DFT results

Q: What does r2SCAN give for a (001)-oriented surface of ordered Zr$_{0.5}$Ti$_{0.5}$O$_2$ (P2$_1$) (15.4 Å film)?
A: The CBM depth below vacuum is 1.4 eV.

Task: estimate the LDA result for the point defect In$_{Pd}$ in NiPdSi$_2$ (P2$_1$/m) (1 in 8) (remark: doubtful: it includes the strain energy of another functional's geometry).
Answer: substitution energy E$_{sub}$ 3.0 eV